Calculated properties

Cr4FeMgO8 in Imm2, #44, -0.75% axial strain in the [100] direction
functional: PBEsol
remark: doubtful
electronic DOS in a window of about ±0.4 eV centered on the Fermi energy: 0.232 states/eV per atom
spin polarization near the Fermi level: -97.71 %

In3Al3N4P2 in P3m1
functional: PET-OMAD-S (machine-learned potential)
cell volume per atom: 16.0 Å^3/atom